Calculated properties

## S on the Mo site at the (103)[010] symmetric tilt grain boundary in C11b MoSi2, one solute per 0.99 nm² of boundary area
r2SCAN results
remark: not checked against measurements
Rice-Wang change in the work of separation per solute atom (negative if embrittling) (solute at its most stable site on either fracture surface): -5.31 eV
change in the work of separation per area (solute at its most stable site on either fracture surface): -0.86 J/m²
free-surface segregation energy from a substitutional site in bulk MoSi2 (negative if bound) (solute at its most stable site on either fracture surface): -6.48 eV

## In at the coincidence interface of Cu(111) with Ru(0001), one solute atom per 0.72 nm², matched at 13:12 surface cells, rotated by 16.1°, Ru strained by -2.7% and -2.7%
PBEsol results
remark: the same calculation in r2SCAN missed its lab check; an idealized interface, with no sites tried inside the Ru; the conductor would break within itself first
Rice-Wang change in the work of separation per solute atom (negative if embrittling) (solute on the Cu fracture surface): -0.94 eV

## nitrogen segregated at the Ru(0001)∥O-terminated α-quartz SiO2(0001) coincidence interface, A = 0.82 nm² per solute, coincidence lattice of 13:4 surface meshes, azimuthal rotation 13.9°, SiO2 strained by -0.9% and -0.9%
PBEsol results
remark: the same calculation in r2SCAN missed its lab check; an idealized interface, with no sites tried inside the SiO2; the fracture surfaces are metastable; the bare oxygen-rich face may have a lower form
Rice-Wang change in the work of separation per solute atom (negative if embrittling) (solute on the Ru fracture surface): -1.12 eV

## B at the Σ7 (321)[-111] symmetric tilt grain boundary in bcc Mo, one solute atom per 0.93 nm²
RPBE results
remark: only its sign in r2SCAN was checked against measurements
Rice-Wang change in the work of separation per solute atom (negative if embrittling) (solute left where the cleavage finds it): 0.76 eV

## fcc Ir symmetric tilt Σ5 (310)/[001] GB with W solute, one solute per 0.94 nm² of boundary area
PBEsol results
remark: only its sign in r2SCAN was checked against measurements
Rice-Wang change in the work of separation per solute atom (negative if embrittling) (solute at its most stable site on either fracture surface): 0.02 eV

## S substituting for Ru at the Σ3 (112)[1-10] symmetric tilt grain boundary in CsCl-type RuAl, one solute atom per 0.87 nm²
r2SCAN results
remark: not checked against measurements; the host has moments that may be an artifact
Rice-Wang change in the work of separation per solute atom (negative if embrittling) (solute at its most stable site on either fracture surface): -3.25 eV
change in the work of separation per area (solute at its most stable site on either fracture surface): -0.60 J/m²
free-surface segregation energy from a substitutional site in bulk RuAl (negative if bound) (solute at its most stable site on either fracture surface): -4.22 eV

## interfacial B in the Mo(110)/N-TaN(0001) coincidence interface (N-terminated TaN, WC structure type), A = 1.05 nm² per solute, coincidence lattice of 15:14 surface meshes, azimuthal rotation 0.4°, TaN strained by 1.4% and -0.7%
RPBE results
remark: the same calculation in r2SCAN missed its lab check; an idealized interface, with no sites tried inside the TaN; the fracture surfaces are metastable
Rice-Wang change in the work of separation per solute atom (negative if embrittling) (solute on the Mo fracture surface): -0.61 eV

## B substituting for Si at the metastable form of the coincidence interface of C54 TiSi2(001) with N-terminated wurtzite AlN(000-1), one solute atom per 0.79 nm², matched at 4:9 surface cells, rotated by 0.1°, AlN strained by 2.5% and 1.9%, with a the shortest axis and c the longest
r2SCAN results
remark: this method missed its lab check; an idealized interface, with no sites tried inside the AlN; the clean interface may be only metastable; the conductor would break within itself first; includes a transfer of charge that parted faces wouldn't have
Rice-Wang change in the work of separation per solute atom (negative if embrittling) (solute on the AlN fracture surface): -2.84 eV
change in the work of separation per area (solute on the AlN fracture surface): -0.58 J/m²

## boron at the coincidence interface of rhodium (111) with silicon-terminated 3C-SiC(111), A = 0.75 nm² per solute, coincidence lattice of 4:3 surface meshes, azimuthal rotation 30°, SiC strained by 0.7% and 0.7%
r2SCAN results
remark: this method missed its lab check; an idealized interface, with no sites tried inside the SiC; a lower, rearranged form isn't counted; the conductor would break within itself first; includes a transfer of charge that parted faces wouldn't have
Rice-Wang change in the work of separation per solute atom (negative if embrittling) (solute on the SiC fracture surface): -0.06 eV
change in the work of separation per area (solute on the SiC fracture surface): -0.01 J/m²

## P substituting for Si at the Σ9 (221)[1-10] symmetric tilt grain boundary in fluorite CoSi2, one solute per 1.27 nm² of boundary area
r2SCAN results
remark: not checked against measurements
Rice-Wang change in the work of separation per solute atom (negative if embrittling) (solute at its most stable site on either fracture surface): -0.49 eV
change in the work of separation per area (solute at its most stable site on either fracture surface): -0.06 J/m²
free-surface segregation energy from a substitutional site in bulk CoSi2 (negative if bound) (solute at its most stable site on either fracture surface): -0.83 eV

## Mn substituting for Ni at the Σ5 (310)[001] symmetric tilt grain boundary in CsCl-type NiAl, one solute atom per 0.78 nm²
PBEsol results
remark: not checked against measurements
Rice-Wang change in the work of separation per solute atom (negative if embrittling) (solute at its most stable site on either fracture surface): -0.22 eV

## B segregated at the Σ7 (21-30)[0001] symmetric tilt grain boundary in hcp Ru, one solute per 0.61 nm² of boundary area
RPBE results
remark: only its sign in r2SCAN was checked against measurements; the host has moments that may be an artifact
Rice-Wang change in the work of separation per solute atom (negative if embrittling) (solute at its most stable site on either fracture surface): 0.18 eV

## F segregant at the Σ11 (113)[1-10] STGB in fcc Rh, one solute per 0.84 nm² of boundary area
RPBE results
remark: only its sign in r2SCAN was checked against measurements
Rice-Wang change in the work of separation per solute atom (negative if embrittling) (solute at its most stable site on either fracture surface): -3.44 eV

## Co at the coincidence-site interface formed by joining Cu(111) to Ti(0001), one solute per 0.66 nm² of interface, lattice-matched at 4:3 surface cells with a 30° twist, mismatch strain of -0.6% and -0.6% taken up by Ti
PBEsol results
remark: the same calculation in r2SCAN missed its lab check; an idealized interface, with no sites tried inside the Ti; the conductor would break within itself first
Rice-Wang change in the work of separation per solute atom (negative if embrittling) (solute on the Ti fracture surface): 0.03 eV

## S at the coincidence interface of Ir(111) with Ti-terminated TiN(111), one solute atom per 1.02 nm², matched at 16:13 surface cells, rotated by 13.9°, TiN strained by 0.8% and 0.8%
r2SCAN results
remark: this method missed its lab check; an idealized interface, with no sites tried inside the TiN; the conductor would break within itself first
Rice-Wang change in the work of separation per solute atom (negative if embrittling) (solute on the Ir fracture surface): -4.01 eV
change in the work of separation per area (solute on the Ir fracture surface): -0.63 J/m²

## substitutional P on the Si site at the Si-terminated CoSi2(111)/N-terminated WC-type TaN(0001) coincidence interface, A = 0.86 nm² per solute, coincidence lattice of 7:12 surface meshes, azimuthal rotation 10.9°, TaN strained by -2.2% and -2.2%
r2SCAN results
remark: this method missed its lab check; an idealized interface, with no sites tried inside the TaN; a lower structure may exist; the clean interface may be only metastable; the conductor would break within itself first; the fracture surfaces are metastable
Rice-Wang change in the work of separation per solute atom (negative if embrittling) (solute on the CoSi2 fracture surface): -0.64 eV
change in the work of separation per area (solute on the CoSi2 fracture surface): -0.12 J/m²

## Cu (fcc) sigma-3 (112)[1-10] symmetric tilt grain boundary containing Bi, one solute per 0.63 nm² of boundary area
RPBE results
remark: only its sign in r2SCAN was checked against measurements
Rice-Wang change in the work of separation per solute atom (negative if embrittling) (solute left where the cleavage finds it): -1.06 eV

## TiSi2 (Strukturbericht C54), (113) twin boundary, Al on Si site, boundary solute density of one atom per 0.72 nm², a, b and c assigned from shortest to longest axis
r2SCAN results
remark: not checked against measurements; the fracture surfaces are metastable
Rice-Wang change in the work of separation per solute atom (negative if embrittling) (solute at its most stable site on either fracture surface): 0.10 eV
change in the work of separation per area (solute at its most stable site on either fracture surface): 0.02 J/m²
free-surface segregation energy from a substitutional site in bulk TiSi2 (negative if bound) (solute at its most stable site on either fracture surface): -0.59 eV

## interstitial H at the Σ3 (111)[1-10] symmetric tilt grain boundary in CsCl-type RhAl, one solute atom per 0.61 nm²
r2SCAN results
remark: not checked against measurements; the fracture surfaces are metastable
Rice-Wang change in the work of separation per solute atom (negative if embrittling) (solute at its most stable site on either fracture surface): -1.27 eV
change in the work of separation per area (solute at its most stable site on either fracture surface): -0.33 J/m²
free-surface segregation energy from an interstitial site in bulk RhAl (negative if bound) (solute at its most stable site on either fracture surface): -2.21 eV

## chlorine on Al sites in the Al$_{3}$Sc(111) / N-terminated WC-type TaN(0001) coincidence interface, one solute atom per 0.87 nm², matched at 1:4 surface cells, rotated by 0°, TaN strained by -1.6% and -1.6%
RPBE results
remark: the same calculation in r2SCAN missed its lab check; an idealized interface, with no sites tried inside the TaN; the fracture surfaces are metastable; the conductor would break within itself first
Rice-Wang change in the work of separation per solute atom (negative if embrittling) (solute on the TaN fracture surface): -2.74 eV

## interfacial S in the Ru(0001)/β-Si3N4(0001) coincidence-lattice supercell, A = 1.58 nm² per solute, coincidence lattice of 25:3 surface meshes, azimuthal rotation 30°, Si3N4 strained by 2.6% and 2.6%
PBEsol results
remark: the same calculation in r2SCAN missed its lab check; an idealized interface, with no sites tried inside the Si3N4; includes a transfer of charge that parted faces wouldn't have
Rice-Wang change in the work of separation per solute atom (negative if embrittling) (solute on the Si3N4 fracture surface): 0.43 eV

## S substituting for Al at the coincidence interface of RuAl(110) with N-terminated TiN(111), A = 1.64 nm² per solute, coincidence lattice of 13:21 surface meshes, azimuthal rotation 11.3°, TiN strained by 1.7% and -1.2%
RPBE results
remark: the same calculation in r2SCAN missed its lab check; an idealized interface, with no sites tried inside the TiN
Rice-Wang change in the work of separation per solute atom (negative if embrittling) (solute on the TiN fracture surface): 2.63 eV

## Au at the Cu/TiN coincidence phase boundary with (111) planes facing each other and N-terminated TiN, A = 0.66 nm² per solute, coincidence lattice of 4:3 surface meshes, azimuthal rotation 30°, TiN strained by -2.4% and -2.4%
PBEsol results
remark: the same calculation in r2SCAN missed its lab check; an idealized interface, with no sites tried inside the TiN
Rice-Wang change in the work of separation per solute atom (negative if embrittling) (solute on the TiN fracture surface): 1.64 eV

## interstitial C at the metastable form of the Σ5 (310)[001] symmetric tilt grain boundary in θ-CuAl2, one solute per 0.91 nm² of boundary area
RPBE results
remark: not checked against measurements; a lower structure may exist
Rice-Wang change in the work of separation per solute atom (negative if embrittling) (solute left where the cleavage finds it): 0.05 eV